Within r²SCAN ΔSCF on r²SCAN+rVV10 geometries, a surface Ru atom (bonded to 9 Ru, and to I of the adsorbate; level with the adsorbate-free surface's top heavy atom) beside intact adsorbed HI on bare Ru(0001) (coverage 0.99 per nm²) (remark: its lab check passed, but had no case like this; at best metastable, as a reacted form is lower) is found to have a Ru 3d5/2 core-level binding energy relative to EF (calibrated against one experimental peak) of 279.69 eV, an EB(Ru 3d5/2) − EB(substrate Ru 3d5/2) of -0.31 eV, an initial-state contribution to the Ru 3d5/2 core-level shift relative to the substrate peak of -0.29 eV and a final-state contribution to the Ru 3d5/2 core-level shift relative to the substrate peak of -0.02 eV.